Task: estimate the HSE06 ΔSCF on r2SCAN+rVV10 geometries result for a Ge atom (in Cl3Ge; bonded to 3 Cl, and to Si of the surface) of reacted GeCl4 (split into Cl3Ge (on Si) and Cl (on Si)) on Si(100)-(2×1), with one OH and one H on each dimer, and every OH on the same side of the row (coverage 0.85 per nm²) (remark: not checked against measurements; the surface is metastable, as it has a lower form; includes a rearrangement of the slab; a 3p hole stands in for the 3d one; other products may be lower).
Answer: Ge 3d5/2 core-level shift with respect to Ge bound to 4 Cl atoms in gaseous GeCl4 -3.33 eV

Q: What does r2SCAN ΔSCF on r2SCAN+rVV10 geometries give for a Ge atom (in GeH3; bonded to 3 H, and to O of the surface) of reacted GeH4 (split into GeH3 (on O) and H (on Zn)) on bare wurtzite ZnO(10-10) surface (coverage 0.75 × 10¹⁴ cm⁻²) (remark: not checked against measurements; a 3p hole stands in for the 3d one; other products may be lower)?
A: The Ge 3d5/2 core-level shift with respect to Ge bound to 4 H atoms in gaseous GeH4 is -0.34 eV, the Ge 3d5/2 initial-state shift vs. Ge bound to 4 H in GeH4(g) is 1.42 eV and the final-state effect on the Ge 3d5/2 core-electron binding energy shift from Ge bonded to 4 H in gaseous GeH4 is -1.76 eV.